Calculated properties

formula	space group	functional	cell volume per atom [Å³/atom]
TiGe	F-43m, No. 216	PBE	25
HfCoNiSi2	I-4m2, No. 119	PBEsol	13